the reaction MoF6* + BH2* → MoF5* + BH2F* on Mo(110) was studied in harmonic transition-state theory on optB88-vdW//rev-vdW-DF2 (remark: the same calculation in rev-vdW-DF2 missed its lab check on barriers; the path may rise further; only an estimate, as no saddle converged; further bonds break past the saddle), where its log₁₀(k_−1/s⁻¹), reverse step, per site with θ = 1 for each reacting adsorbate, T = 300 °C equals 0.0. the reaction Ru(EtCp)(dmpd)* → Ru(dmpd)* + (EtCp)* on Ru(0001) (dmpd: 2,4-dimethylpentadienyl) was studied in harmonic transition-state theory on r2SCAN+rVV10//rev-vdW-DF2 (remark: the same calculation in rev-vdW-DF2 missed its lab check on barriers; a lower path, on which other bonds change too, may exist; DFT didn't follow the whole path; the saddle is mainly another motion than the bond's breaking), where its log₁₀(k_−1/s⁻¹), reverse step, per site with θ = 1 for each reacting adsorbate, T = 300 °C equals -19.8 and its common logarithm of the reaction probability per molecule striking the surface from the gas at 300 °C equals 0.0. the reaction SiFI* → SiF* + I* on Si-terminated tetragonal MoSi2(112) was studied in harmonic transition-state theory on optB88-vdW//rev-vdW-DF2 (remark: the same calculation in rev-vdW-DF2 missed its lab check on barriers; the surface itself rearranges), where its log₁₀(k_−1/s⁻¹), reverse step, per site with θ = 1 for each reacting adsorbate, T = 300 °C equals 10.1.